{"compound": "Tl4Sm3ErS8", "space_group": "R-3m", "method": "r2SCAN+rVV10", "conduction-band effective mass parallel to the ab plane [m₀]": 0.80, "electron m* (∥ c) [m₀]": 6.5}
{"compound": "Fe₄Cu₃SmO₁₂", "space_group": "Im3̄, #204", "method": "r2SCAN+U shifted to the HSE06 gap", "remark": "4f levels left out", "refractive index n (λ → ∞)": 2.81, "ε_inf": 7.88, "RI at 589 nm": 3.92, "direct optical absorption onset E_onset at 1 μm⁻¹ [eV]": 2.09, "calculated absorption threshold measured from the band-gap energy [eV]": 0.00, "direct optical absorption onset E_onset at 10 μm⁻¹ [eV]": 2.23}
{"compound": "Si2PoSe3", "space_group": "Cm", "method": "r2SCAN+rVV10", "density-of-states mass of conduction electrons [m₀]": 0.61, "electron effective density of states (Nc) at 300 K [per cm³]": 1.2e+19, "energy separation to the next conduction band [eV]": 1.61, "valence-band hole effective mass [m₀]": 1.5, "valence-band density-of-states effective mass [m₀]": 2.9, "Nv at 300 K [per cm³]": 1.3e+20}
{"compound": "UTeS", "space_group": "Pnma, #62", "method": "r2SCAN", "Fermi-level DOS projected onto U 6d orbitals (per eV per U atom)": 0.012, "Fermi-level DOS projected onto U 5f orbitals (per eV per U atom)": 0.37, "Fermi-level DOS projected onto Te 5s orbitals (per eV per Te atom)": 0.00, "Fermi-level DOS projected onto Te 5p orbitals (per eV per Te atom)": 0.022, "Fermi-level DOS projected onto S 3p orbitals (per eV per S atom)": 0.011}
{"compound": "Mn₃Cu₃Se₈", "space_group": "R3̄m, #166", "method": "r2SCAN", "mean Bader effective charge QB of Cu [e]": 0.52, "mean Bader effective charge QB of Mn [e]": 1.17, "mean Bader effective charge QB of Se [e]": -0.63}
{"compound": "BaSrHfSnO6", "space_group": "F-43m", "method": "r2SCAN", "ΔE(VB1–VB2) [eV]": 0.00}
{"compound": "CoUGe", "space_group": "Pnma, #62", "method": "r2SCAN", "volume per atom [A^3/atom]": 18}
{"compound": "C₁₇H₁₆O₂", "space_group": "P2₁, #4", "method": "r2SCAN+rVV10", "ΔE(VB1–VB2) [eV]": 0.00}
{"compound": "Mn₃Te₄", "space_group": "C2/m, #12", "method": "HSE06", "calculated bandgap [eV]": 0.0}
{"compound": "CsZnBe3F9", "space_group": "P-6c2", "method": "r2SCAN", "Cs 5p orbital occupancy per atom": 5.9, "normalized first moment of the occupied Cs 5p projected density of states about the VBM [eV]": -4.26, "Zn 3d orbital occupancy per atom": 10, "normalized first moment of the occupied Zn 3d projected density of states about the VBM [eV]": -2.00, "F 2p orbital occupancy per atom": 5.7, "normalized first moment of the occupied F 2p projected density of states about the VBM [eV]": -2.30}
{"compound": "ZnBe₄Pt₅", "space_group": "P4/mmm, #123", "method": "r2SCAN", "ε2^inter(3 eV)": 11, "ε2^inter(5 eV)": 6.8}
{"compound": "Ga₅PtSc₃", "space_group": "P6̄2m, #189", "method": "r2SCAN", "formation energy [eV atom⁻¹]": -0.9}
{"compound": "C4H5AgN4S2", "space_group": "P-1", "method": "r2SCAN+rVV10", "mean Bader effective charge QB of Ag [e]": 0.50, "mean Bader effective charge QB of C [e]": 0.69, "mean Bader effective charge QB of N [e]": -1.09, "mean Bader effective charge QB of H [e]": 0.18, "mean Bader effective charge QB of S [e]": 0.10}
{"compound": "Ba5CaMg6", "space_group": "Immm", "method": "r2SCAN", "principal component of the electric field gradient at the calcium site [×10²¹ V/m²]": 0.81, "quadrupole asymmetry parameter for calcium": 0.48, "Ca NQCC (absolute value) [MHz]": 0.803, "highest pure quadrupole resonance frequency of calcium [MHz]": 0.168}
{"compound": "Ce₃SiN₅", "space_group": "I4/mcm, #140", "method": "r2SCAN", "calculated bandgap [eV]": 0.0}
{"compound": "AuFr₅PoO₂", "space_group": "P4/mmm, #123", "method": "r2SCAN+rVV10", "volume per atom [A^3/atom]": 41}
{"compound": "K3Ba2US6", "space_group": "C2/m", "method": "r2SCAN+rVV10", "net magnetic moment μ [Bohr magnetons per atom]": 0.0}
{"compound": "Ba₂AgB₂O₆", "space_group": "C2/m, #12", "method": "r2SCAN", "shortest B–O distance [angstrom]": 1.35, "shortest Ag–O distance [angstrom]": 2.15, "shortest Ba–O distance [angstrom]": 2.66}
{"compound": "Bi₂InAg₂", "space_group": "P2₁/m, #11", "method": "r2SCAN+rVV10", "mean Bader effective charge QB of Ag [e]": -0.21, "mean Bader effective charge QB of In [e]": 0.39, "mean Bader effective charge QB of Bi [e]": 0.01}
{"compound": "SnAg₂BaTe₃Se", "space_group": "P1, #1", "method": "r2SCAN+rVV10", "shortest Sn–Se distance [angstrom]": 2.56, "shortest Ag–Se distance [angstrom]": 2.60, "shortest Ag–Te distance [angstrom]": 2.73, "shortest Sn–Te distance [angstrom]": 2.75, "shortest Ba–Se distance [angstrom]": 3.45}
{"compound": "Sb3AsTe3", "space_group": "R-3m", "method": "r2SCAN+rVV10", "Bader volume averaged over Sb sites [Å3]": 26.9, "Bader volume averaged over As sites [Å3]": 25.8, "Bader volume averaged over Te sites [Å3]": 35.8}
{"compound": "CoGdSi₂", "space_group": "Cmcm, #63", "method": "r2SCAN", "elastic tensor component C44 [GPa]": 82.1, "elastic tensor component C55 [GPa]": 52.6, "elastic tensor component C66 [GPa]": 74.8}
{"compound": "KPF₆", "space_group": "R3̄, #148", "method": "r2SCAN", "B/G": 1.94, "longitudinal sound velocity vL [km s⁻¹]": 3.53, "transverse acoustic velocity [km s⁻¹]": 1.95, "average sound velocity [km s⁻¹]": 2.17, "Debye temperature TD [K]": 276, "amorphous limit of the lattice thermal conductivity [W/m·K]": 0.75}
{"compound": "Cu₆La₂Sr₂Ba₂O₁₃", "space_group": "Fmm2, #42", "method": "r2SCAN+U", "Ba 5p orbital occupancy per atom": 5.9, "normalized first moment of the occupied Ba 5p projected density of states about the VBM [eV]": -11.17, "La 5d orbital occupancy per atom": 1.2, "normalized first moment of the occupied La 5d projected density of states about the VBM [eV]": -3.00, "La 4f orbital occupancy per atom": 0.3, "normalized first moment of the occupied La 4f projected density of states about the VBM [eV]": -1.77}
{"compound": "YTi2Ru3", "space_group": "P4/mmm", "method": "r2SCAN", "average interband ε₂ between 800 and 2500 nm": 20}
{"compound": "LuTlS₂", "space_group": "R3̄m, #166", "method": "r2SCAN", "band gap pressure coefficient [meV/GPa]": -16.2, "calculated dE_g/d ln V [eV]": 0.85, "inverse volume compressibility [GPa]": 52.3}
{"compound": "Rb₅HCl₄", "space_group": "Immm, #71", "method": "r2SCAN+rVV10", "me* [m₀]": 0.78}
{"compound": "Co₂Y₇S₂", "space_group": "Imm2, #44", "method": "r2SCAN", "shortest Y–Co distance [angstrom]": 2.82, "shortest Y–S distance [angstrom]": 2.88}
{"compound": "PuRb₂Cs₃O₆", "space_group": "C2/m, #12", "method": "r2SCAN shifted to the HSE06 gap", "refractive index along the a axis at 589 nm": 1.96, "refractive index n along [010] at λ = 589 nm": 1.97, "n(589 nm, E ⊥ ab)": 2.00}
{"compound": "RbGdW2O8", "space_group": "C2/c", "method": "r2SCAN", "maximum integrated spin magnetization within an atomic sphere [Bohr magnetons]": 6.87}
{"compound": "Gd2TcGa6", "space_group": "Fm-3m", "method": "r2SCAN", "colour parameter L*": 76, "CIELAB a* (+ red, − green)": -4, "yellowness (b*)": 5, "C* value in CIELAB color space": 6}
{"compound": "Ti₅Si₂Te₂", "space_group": "Cmce, #64", "method": "r2SCAN", "Ti 3d orbital occupancy per atom": 3.1, "centroid of the occupied Ti 3d PDOS (EF = 0) [eV]": -1.83, "Si 3p orbital occupancy per atom": 3.1, "centroid of the occupied Si 3p PDOS (EF = 0) [eV]": -3.52, "Te 5s orbital occupancy per atom": 1.7, "centroid of the occupied Te 5s PDOS (EF = 0) [eV]": -12.79}